Calculated properties

Calculations on Zn2CdMg3O6 (space group P3m1) with MACE-MPA-0+D3(BJ) (machine-learned potential) yield a bulk modulus of 119 GPa.
Calculations on Hf5SnN6 (space group C2/m) with PET-OMat-S (machine-learned potential) yield a bulk modulus of 212 GPa.
Calculations on SnGeSb4Te8 (space group P1) with SevenNet-l3i5+D3(BJ) (machine-learned potential) yield a bulk modulus of 33 GPa.
Calculations on zincblende GaN with LDA yield a bulk modulus of 214 GPa. As measured, GaN (hexagonal) has a bulk modulus of 210 GPa (derived from measured elastic constants, Brillouin scattering).
With GGA-PBEsol, we obtain for W2TiB6 (space group R-3m) a bulk modulus of 303 GPa.
Calculations on MnCo3Pt2Pd2 (space group Pmmm) with MACE-MPA-0 (machine-learned potential) yield a bulk modulus of 173 GPa.
Calculations on Li2SbOF5 (space group P31) with SevenNet-l3i5+D3(BJ) (machine-learned potential) yield a bulk modulus of 54 GPa.
With RPBE, we obtain for Sn2GeSi (space group P3m1) a bulk modulus of 46 GPa.